First-principles data

* KNaTa2O6 (Fm-3m, #225): PBEsol effective mass of electrons 0.39 m0
* NaSr2InI2Br4 (P1, #1), at a pressure of 1 GPa: DD-r2SCANH calculated minimum direct energy gap 5.155 eV
* Heusler Co2MnGa (Fm-3m): rev-vdW-DF2 electronic DOS in a window of about ±0.2 eV centered on the Fermi energy 0.575 states/eV per atom, average Fermi velocity 1.935 10⁵ m/s, spin polarisation near the Fermi level 75.12 %, maximum spin magnetic moment on a single atom 2.668 Bohr magnetons [experimental value: ordered moment = 3 μB (L21, for Mn)]
* PbSnSTe (P2_1/m, #11): r2SCAN+rVV10+SOC E_form -0.43 eV per atom
* NbMnTe4 (P2/m, #10): r2SCAN+SOC electronic DOS in a window of about ±0.2 eV centered on the Fermi energy 0.394 states/eV per atom, maximum spin magnetic moment on a single atom 3.830 Bohr magnetons, largest absolute orbital contribution to an atom's magnetic moment 0.044 Bohr magnetons
* Ti3Ag2Ga (P4/mmm, #123): PBEsol electronic DOS in a window of about ±0.2 eV centered on the Fermi energy 1.060 states/eV per atom, modulus of rigidity (Hill average) 50.13 GPa, modulus of elasticity (Hill average) 133.2 GPa, C11 164.6 GPa, C12 110.3 GPa, C13 106.2 GPa
* LaSeO (I4/mmm, #139): PET-OMAD-S+D3(BJ) (machine-learned potential) modulus of rigidity (Hill average) 23.93 GPa, modulus of elasticity (Hill average) 62.80 GPa, C11 115.7 GPa, C12 53.34 GPa, C13 20.08 GPa, C33 94.02 GPa
* Sr2Cu (Pnnm, #58), cell parameters taken from Sr2Au: vdW-DF-C09 (remark: without LO-TO splitting) highest-frequency Γ mode without LO–TO splitting 147 1/cm
* Au2AlBSe4 (I-4, #82): AM05 calculated VBM–CBM gap 0.47 eV
* double perovskite Sr2AlTaO6 (Fm-3m, #225): DD-PBE0 calculated VBM–CBM gap 5.75 eV
* Al6P2AsSb3 (P3m1), -1.5% biaxial strain in the (11-20) plane: PBEsol (remark: without LO-TO splitting) highest-frequency Γ mode without LO–TO splitting 434 1/cm
* Si2Te (Cmcm, #63): rVV10 lowest Γ-point phonon frequency excluding acoustic modes (imaginary reported as negative) 39.07 1/cm
* Pd3PtAl8 (Pm-3m, #221): PBEsol Γ-point frequency of the computational cell's topmost phonon branch 322.6 1/cm, E_mix (ref. PdAl2 and PtAl2, both Fm-3m) 1.437 meV atom⁻¹
* PtPd2 (P-3m1): HSE06 (remark: without LO-TO splitting) highest-frequency Γ mode without LO–TO splitting 196 1/cm
* Sr2Sc2O5 (C2/m, #12): r2SCAN+D3(BJ) hole conductivity effective mass (directional harmonic mean) 1.458 m0
* Hf2VRu (P4/mmm, #123): SevenNet-l3i5 (machine-learned potential) (remark: not the ground state) volume 17.2 Å³ per atom
* CoNi2Cu3Sn6 (R-3): rVV10 (remark: doubtful: it includes the strain energy of another functional's geometry) E_form -0.06 eV per atom
* SnGeSi (C2/m, #12): rSCAN calculated minimum direct energy gap 0.506 eV
* Cd4Zn4S7Se (P3m1, #156): PBEsol effective mass of electrons 0.13 m0
* CaZn3Au4 (P4/mmm, #123): HISS+SOC volume 17.6 Å³ per atom
* LaTiNO2 (I2_12_12_1, #24): AM05 calculated minimum direct energy gap 1.373 eV
* TaTiWMo (F-43m): WC electronic DOS in a window of about ±0.2 eV centered on the Fermi energy 1.202 states/eV per atom, average Fermi velocity 5.114 10⁵ m/s
* MgP4 (P2_1/c, #14), at a pressure of 2.5 GPa: PET-MAD-S 1.6 (machine-learned potential) Tr(κL)/3 at room temperature 9.867 W/(m K), directionally averaged lattice thermal conductivity at room temperature without isotope scattering 9.965 W/(m K)
* CdIn2SeTe3 (P1, #1): DD-r2SCANH calculated VBM–CBM gap 1.87 eV
* Cu3Sn (P63/mmc), +1.5% biaxial strain in the (11-20) plane: PBEsol lowest Γ-point phonon frequency excluding acoustic modes (imaginary reported as negative) 86.29 1/cm
* ZnGe (Cm, #8): HISS electronic DOS in a window of about ±0.2 eV centered on the Fermi energy 0.258 states/eV per atom
* TiSi2C3 (I-4m2, #119), ε_[001] = -0.75%, uniaxial: PBEsol on HSE06 bands+SOC (remark: doubtful) isotropically averaged hole mobility (T = 300 K) 279.2 cm²/(V s), μp (∥ stress, 300 K) 358.1 cm²/(V s), mean hole mobility transverse to the applied stress at room temperature 239.8 cm²/(V s)
* SiS2 (P3_221, #154), at a pressure of 4.5 GPa: r²SCAN volumetric change -9.284 %
* NaZnAsO4 (I-4), -2% uniaxial strain along [100]: r²SCAN (remark: doubtful: two programs disagree under PBEsol) minimum first-shell distance around O 1.691 angstrom, maximum first-shell O–neighbour separation r_max 1.693 angstrom
* TiCo2In (Fm-3m, #225): r²SCAN (remark: doubtful) electronic DOS in a window of about ±0.2 eV centered on the Fermi energy 0.497 states/eV per atom, average Fermi velocity 3.485 10⁵ m/s, spin polarisation near the Fermi level 15.69 %, maximum spin magnetic moment on a single atom 1.006 Bohr magnetons
* BaAu2SnO2Se2 (C2, #5): PBEsol calculated VBM–CBM gap 1.27 eV
* Rh4Co (I4/m, #87): PBEsol lowest Γ-point phonon frequency excluding acoustic modes (imaginary reported as negative) 167.2 1/cm